1. (111)-oriented polar orthorhombic Hf0.5Zr0.5O2 (space group Pca2_1) between short-circuited (0001)-oriented ruthenium electrodes, 6 cation planes thick, ordered alloy, hcp Ru strained to fit the film, abrupt single-domain model, polarization counted from cubic fluorite, polarized from bottom to top, with one added H atom just under cation plane 3 from the bottom (by its place in the cubic fluorite), one per 45 Å², neutral cell: RPBE on r²SCAN+rVV10 geometries (remark: not checked against measurements) formation energy of the added H (relative to H2 at 0 K, uncorrected) 1.12 eV